First-principles data

## AlAsScTa in Pm
SCAN results
remark: doubtful: it includes the strain energy of another functional's geometry
E_form: -0.48 eV/atom